Computed values

formula; case; method; remark; lg K for complex formation at 25 °C; ΔG°_rxn(25 °C) [kJ mol⁻¹]
reaction of [Co(H2O)6]²⁺ with C6H5O⁻ in water to give [Co(C6H5O)(H2O)5]⁺ and H2O; ligand, in any protonation state: phenolate; ωB97M-V/SMD//B3LYP-D4 with no outer waters; "this method missed its lab check; the method's mean absolute error on like measurements is 8.1 log units"; 8.9; -50.9